Compound & Case & Method & Remark & Direct multiphonon capture cross-section at 300 K (electron capture at charge -2) [cm²] \\
\hline
monoclinic HfO$_{2}$ & H$_{i}$–Sr$_{Hf}$, total spin moment of 1 μB in the -2 charge state and 0 μB in the -3 charge state & DD-r²SCAN + one-dimensional multiphonon theory with HSE06 coupling & one charge is never the lowest (negative U); the pair isn't bound at some charges; one vibration describes it poorly; depends on where the coupling is taken; such values missed their lab check badly, and real capture can be far faster & 4.6e-20 \\